{"compound": "Zn2Pt2TaZr", "space_group": "Pmmn", "method": "r²SCAN", "shear modulus of elasticity [GPa]": 35, "elastic modulus [GPa]": 99}
{"compound": "Ti3N5", "space_group": "P4/nmm", "method": "r²SCAN", "shear modulus of elasticity [GPa]": 95, "elastic modulus [GPa]": 245}
{"compound": "Tl3La4", "space_group": "I4/mmm", "method": "r²SCAN", "shear modulus of elasticity [GPa]": 16, "elastic modulus [GPa]": 44}
{"compound": "SnCaLiCl5", "space_group": "P1", "method": "r²SCAN+rVV10", "shear modulus of elasticity [GPa]": 6, "elastic modulus [GPa]": 15}
{"compound": "HfScCAs", "space_group": "P6_3mc", "method": "r²SCAN+rVV10", "shear modulus of elasticity [GPa]": 81, "elastic modulus [GPa]": 207}
{"compound": "BaRuO4", "space_group": "P21/c", "method": "r²SCAN", "shear modulus of elasticity [GPa]": 18, "elastic modulus [GPa]": 49}
{"compound": "orthorhombic silicon diarsenide", "method": "r²SCAN+rVV10", "shear modulus of elasticity [GPa]": 18, "elastic modulus [GPa]": 43}
{"compound": "InSbSe3", "space_group": "Pnma", "method": "r²SCAN+rVV10", "shear modulus of elasticity [GPa]": 14, "elastic modulus [GPa]": 37}
{"compound": "GaSiSe", "space_group": "R-3m", "method": "r²SCAN+D4", "shear modulus of elasticity [GPa]": 24, "elastic modulus [GPa]": 59}
{"compound": "NiMg4Sb", "space_group": "Cmce", "method": "r²SCAN", "shear modulus of elasticity [GPa]": 17, "elastic modulus [GPa]": 45}
{"compound": "AuScS2", "space_group": "R-3m", "method": "r²SCAN+rVV10", "shear modulus of elasticity [GPa]": 17, "elastic modulus [GPa]": 48}
{"compound": "Sc3ZnAl7Ge", "space_group": "I4/mmm", "method": "r²SCAN", "shear modulus of elasticity [GPa]": 68, "elastic modulus [GPa]": 163}
{"compound": "Pd3Te2", "space_group": "Cmcm", "method": "r²SCAN", "shear modulus of elasticity [GPa]": 28, "elastic modulus [GPa]": 77}
{"compound": "Al8Fe17Ta7", "space_group": "Fm-3m", "method": "r²SCAN", "shear modulus of elasticity [GPa]": 151, "elastic modulus [GPa]": 373}
{"compound": "CuSrPF", "space_group": "P4/mmm", "method": "r²SCAN+rVV10", "shear modulus of elasticity [GPa]": 44, "elastic modulus [GPa]": 111}
{"compound": "RbTiO10N3", "space_group": "P2_1/c", "method": "r²SCAN+rVV10", "shear modulus of elasticity [GPa]": 10, "elastic modulus [GPa]": 26}
{"compound": "Zr3HfO8", "space_group": "P1", "method": "r²SCAN", "shear modulus of elasticity [GPa]": 109, "elastic modulus [GPa]": 280}
{"compound": "InCl2F", "space_group": "Immm", "method": "r²SCAN+rVV10", "shear modulus of elasticity [GPa]": 20, "elastic modulus [GPa]": 49}
{"compound": "NbZrTe", "space_group": "P4/nmm", "method": "r²SCAN+D4", "shear modulus of elasticity [GPa]": 32, "elastic modulus [GPa]": 79}
{"compound": "SrAlGeO6B", "space_group": "R-3", "method": "r²SCAN", "shear modulus of elasticity [GPa]": 62, "elastic modulus [GPa]": 161}
{"compound": "zirconium dichloride", "space_group": "P6_3/mmc", "method": "r²SCAN+rVV10", "shear modulus of elasticity [GPa]": 24, "elastic modulus [GPa]": 60}
{"compound": "TbCo3B2", "space_group": "P6/mmm", "method": "r²SCAN+rVV10", "shear modulus of elasticity [GPa]": 142, "elastic modulus [GPa]": 349}
{"compound": "TiWGe2Si2", "space_group": "F222", "method": "PBEsol", "shear modulus of elasticity [GPa]": 107, "elastic modulus [GPa]": 265}
{"compound": "GeSiTe3", "space_group": "P-31m", "method": "r²SCAN+D4", "shear modulus of elasticity [GPa]": 13, "elastic modulus [GPa]": 33}